Compound & Symmetry & Case & Functional & Remark & Result \\
\hline
TiP$_{2}$ & Pnma & r2SCAN-optimized geometry with lattice parameters b < a < c & r2SCAN + Boltzmann transport with a constant mean free path & this method missed its lab check; so anisotropic that a polycrystal's value can lie far from the mean & apparent carrier density from the size of the mean Hall coefficient at 295 K 0.508 ×10²² cm⁻³; Hall mobility at 295 K per nm of mean free path 3.12 cm²/(V s) \\
corundum (Al$_{2}$O$_{3}$) & - & Si–vacancy defect pair (Si$_\text{Al}$–V$_\text{Al}$), charge -1, spin 1/2, about C1 symmetry, nucleus: O with 3 Al at 1.77 to 1.84 Å, 2.7 Å from the atom with the most spin & r2SCAN on HSE06 geometries & - & quadrupole coupling eQVzz/h of ¹⁷O 3.81 MHz; net spin on the atom (in its Voronoi cell) 0.036 electrons \\
wurtzite AlN with Hf on 6.25% of the cation sites and compensating vacancies on 2.08% of the cation sites & - & (0001) film at -2% biaxial strain, one quasi-random Al44Hf3N48 cell & GGA-PBEsol & the same calculation in r2SCAN+rVV10 missed its lab check & electromechanical coupling kt² 5.3 % \\
interstitial H in amorphous InGaZnO4 (cooled at 270 K/ps) & - & - & HSE06 (relaxed in HSE06) & a learned potential made the glass; not checked against measurements; the RPA puts such levels lower in energy & standard deviation over sites of the transition level (+1/-1, counting only the hydride at -1) 0.19 eV \\
α-quartz SiO$_{2}$ & P3$_{2}$21 & S–vacancy defect pair (S$_\text{O}$–V$_\text{O}$), overall spin moment 1 μB when the defect charge is +1, 0 μB when it is 0, metastable arrangement when it is +1 & DD-r2SCAN & one charge is never the lowest (negative U); from an extrapolated curve; such barriers missed their lab check, and real ones can be far lower & classical capture barrier from the configuration-coordinate curves (hole capture at charge 0) 1.21 eV \\
Ga(CH$_{3}$)$_{3}$ + HI → Ga(CH$_{3}$)$_{2}$I + CH$_{4}$ (gas-phase protonolysis) & - & - & transition-state theory with Eckart tunneling on ωB97M-V//ωB97X-D3(BJ) & this method missed its lab check on rates & log10 of the reaction probability per collision (100 °C, high-pressure limit) -7.1; log10 of the reaction probability per collision (200 °C, high-pressure limit) -6.4; log10 of the reaction probability per collision (300 °C, high-pressure limit) -5.9; log10 of the reaction probability per collision (400 °C, high-pressure limit) -5.5 \\
Cl-transfer step from adsorbed AlHCl$_{2}$ to the Co(0001) surface, AlHCl$_{2}$* → AlHCl* + Cl* & - & - & harmonic transition-state theory on r2SCAN+rVV10//rev-vdW-DF2 & the same calculation in rev-vdW-DF2 missed its lab check on barriers; the path may not begin at the reactant's pose & log10 of the backward rate constant in s⁻¹ (300 °C, per site at unit coverages) 12.0; log10 of the reaction probability per collision from the gas (300 °C) 0.0 \\
a regular Si-Si bond with added 2 F near the interface of SiO2 on Si(001) (model 3) & - & 1.6 Å into the Si from interface 1 & r²SCAN & one site in one model; not checked against measurements & binding energy (positive if bound) relative to 2 free F atoms (charge 0 before and after) 9.69 eV; binding energy (positive if bound) relative to 2 free F atoms (Fermi level at the VBM of Si) 9.69 eV; binding energy (positive if bound) relative to 2 free F atoms (Fermi level at mid-gap of Si) 9.69 eV; binding energy (positive if bound) relative to 2 free F atoms (Fermi level at the CBM of Si) 9.69 eV \\
amorphous In-Ga-Zn oxide (In:Ga:Zn = 1:1:4) & - & In atom (neighbours O at 2.05, 2.06, 2.18, 2.19 and 2.30 Å; nearest metal Zn at 3.07 Å; 3.55 Å from the defect) at interstitial H (charge 0; as H on metal; nearest metals Zn at 1.7 Å, Zn at 2.0 Å, Zn at 3.0 Å, Zn at 3.2 Å and In at 3.3 Å) & LAK on r2SCAN geometries & a learned potential made the glass; the structure isn't a minimum in HSE06; the isotropic part lacks core polarization; this form is never the stable one in HSE06 & isotropic ¹¹⁵In hyperfine coupling -25.8 MHz; principal ¹¹⁵In hyperfine value (smallest in size) -25.0 MHz; principal ¹¹⁵In hyperfine value (middle in size) -26.0 MHz; principal ¹¹⁵In hyperfine value (largest in size) -26.4 MHz \\
gas-phase ion-pair formation e⁻ + SnEtCl3 → SnEtCl2⁺ + Cl⁻ + e⁻ & - & - & ωB97M-V//ωB97X-D3(BJ) & not checked against measurements & thermochemical threshold energy at 0 K 7.83 eV \\
amorphous oxide with a metal composition of In:Ga:Zn = 2:1:2 & - & Ga atom (bonded to 4 O; 2.34 Å from the defect) at an O vacancy (charge +2; the missing O was bonded to 2 Ga and 1 Zn; nearest metals Zn at 2.1 Å, Ga at 2.3 Å, Ga at 2.8 Å, Zn at 3.1 Å and In at 3.1 Å) & r²SCAN & not checked against measurements; a learned potential made the glass; without the cell's charged background, about 0.2 eV higher per unit of positive charge; with the core hole its sign may differ & initial-state Ga 1s binding-energy shift (relative to its element's mean in the defect-free film) -0.08 eV; initial-state Ga 1s binding-energy shift (relative to the same atom without the defect) -0.03 eV \\
Si–O bond cleavage in Si(OSiH$_{3}$)(OH)$_{2}$-OSiH$_{3}$ (a cluster model of SiO$_{2}$) by H$_{3}$PO$_{4}$ in aqueous solution & - & associative attack at 1 molar etchant, with 3 more water molecules included explicitly & LC-ωPBE-D3(BJ)/SMD//B3LYP-D4 & this method missed its lab check & Gibbs energy of the reactant complex relative to the separated reactants (25 °C) 21.9 kJ/mol; Gibbs energy of the first intermediate relative to the separated reactants (adduct, 25 °C) 51.4 kJ/mol; Gibbs energy of the second transition state relative to the separated reactants (H transfer, 25 °C) 64.3 kJ/mol; Gibbs energy of the second intermediate relative to the separated reactants (adduct, 25 °C) 64.0 kJ/mol; Gibbs energy of the product complex relative to the separated reactants (25 °C) 23.8 kJ/mol \\